First-principles data

When a Si•(Si₂Ge) dangling bond near the HfO<sub>2</sub>/SiO<sub>2</sub>/Si<sub>0.5</sub>Ge<sub>0.5</sub>(001) interface with the Si<sub>0.5</sub>Ge<sub>0.5</sub> held to the Si in-plane lattice (0.5 Å into the Si0.5Ge0.5 from interface 1, the upper (001) face of Si0.5Ge0.5 against SiO2, total charge 0, reaction: Si-H → bare Si + H in a nearby bond) is calculated with RPBE + transition-state theory with a kT/h prefactor (remark: one path at one site in one model; the same calculation in HSE06 missed its lab check), the log10 k<sub>f</sub> (k<sub>f</sub> in s⁻¹, ZPE-corrected) at 125 °C is -15.3 and the log10 k<sub>f</sub> (k<sub>f</sub> in s⁻¹, ZPE-corrected) at 400 °C is -3.5. We ran HSE06 + transition-state theory with a kT/h prefactor on three-coordinated Ge defect (2 × Ge, 1 × O neighbors) near the interface of Ge(001) with GeO<sub>2</sub> (0.9 Å into the Ge from interface 1, total charge 0, reaction: among the atoms of Ge-H + HCl, a step that breaks Ge-H and O-H and forms Ge-Cl and H-H) (remark: one path at one site in one model; a more direct path may be much lower; not checked against measurements) and found that its log10 k<sub>f</sub> (k<sub>f</sub> in s⁻¹, ZPE-corrected) at 125 °C is -1.1 and its log10 k<sub>f</sub> (k<sub>f</sub> in s⁻¹, ZPE-corrected) at 400 °C is 4.9. When V_O near the interfaces of SiO<sub>2</sub> on polar-terminated GaN (1.1 Å into the amorphous SiO2 from interface 2, the N face, (000-1), of GaN against SiO2, total charge 0, reaction: Si-Si + H2 → Si-H + H-Si) is calculated with HSE06 + transition-state theory with a kT/h prefactor (remark: one path at one site in one model; not checked against measurements), the log10 k<sub>f</sub> (k<sub>f</sub> in s⁻¹, ZPE-corrected) at 125 °C is -19.8, the log10 k<sub>f</sub> (k<sub>f</sub> in s⁻¹, ZPE-corrected) at 400 °C is -6.2, the log10 of the backward rate constant in s⁻¹, including ZPE correction, at 125 °C is -9.1 and the log10 of the backward rate constant in s⁻¹, including ZPE correction, at 400 °C is 0.1. We ran r2SCAN+rVV10 + transition-state theory with a kT/h prefactor on an undercoordinated As with one dangling bond, two bonds to Ga and one to Al near the interface of Al<sub>2</sub>O<sub>3</sub>-capped, As-terminated GaAs(001) (1.0 Å into the GaAs from interface 2, the lower As-terminated (001) face of GaAs against Al2O3, total charge 0, reaction: As-H + H2O → As-OH + H2) (remark: one path at one site in one model; more than one step, with one saddle converged; not checked against measurements) and found that its log10 k<sub>f</sub> (k<sub>f</sub> in s⁻¹, ZPE-corrected) at 125 °C is -20.8, its log10 k<sub>f</sub> (k<sub>f</sub> in s⁻¹, ZPE-corrected) at 400 °C is -6.8, its log10 of the backward rate constant in s⁻¹, including ZPE correction, at 125 °C is -24.2 and its log10 of the backward rate constant in s⁻¹, including ZPE correction, at 400 °C is -8.8.